At the r2SCAN+D3(BJ) level, BTe3O3F15 (P63/m) (biaxially strained by +3% in the (0001) plane) shows an electron effective mass m* of 1.21 m_0.
According to PBEsol+D4, Mg2CdZnO4 (P3m1) (biaxially strained by -1.2% in the (0001) plane) has an electron effective mass m* of 0.25 m_0.
At the PBEsol+D3(BJ) level, HgN6 (P21/c) (remark: doubtful) shows an electron effective mass m* of 6.02 m_0.
According to SCAN, Ga2Si2O7 (C2/m) has an electron effective mass m* of 0.39 m_0.
According to TM, NaSnF2Br (P21/m) has an electron effective mass m* of 0.67 m_0.
In the lab, unstrained C (diamond, Fd-3m) shows an electron mass of 0.386 m_e (single crystal, conductivity, time-resolved cyclotron resonance). At the SCC-DFTB (tight binding) level, C (C2/m) (-0.5% uniaxial strain along [100]) shows an electron effective mass m* of 0.85 m_0.
According to WC, SrCaS2O8 (R-3) (-1.6% [0001] uniaxial strain) has an electron effective mass m* of 0.50 m_0.
According to DFT-r2SCAN, LaInS2 (R-3m) (at 0.5 GPa) has an electron effective mass m* of 1.49 m_0.
At the GLLB-SC level, alpha-CF4 (C2/c) (at 6 GPa) shows an electron effective mass m* of 0.75 m_0.
At the DFT-PBEsol level, Cd4BeS5 (R3m) shows an electron effective mass m* of 0.15 m_0.
According to r2SCAN+D3(BJ), C2Cl16Si6 (P-1) (remark: doubtful) has an electron effective mass m* of 1.39 m_0.
At the r2SCAN+D3(BJ) level, C5H7Br2N5 (Pnma) (on the lattice of C5H7Cl2N5) shows an electron effective mass m* of 2.31 m_0.
At the DFT-r2SCAN level, calcite-type FeBO3 (R-3c) (remark: doubtful) shows an electron effective mass m* of 3.70 m_0.
At the DFT-r2SCAN level, ScAgHfSe4 (Imma) shows an electron effective mass m* of 0.29 m_0.
At the WC level, hexagonal La2O3 (P-3m1) (under uniaxial strain of +2% in the [11-20] direction, other dimensions fixed) (remark: doubtful) shows an electron effective mass m* of 1.32 m_0.
According to HLE16, CrAlF6 (R-3) has an electron effective mass m* of 4.22 m_0.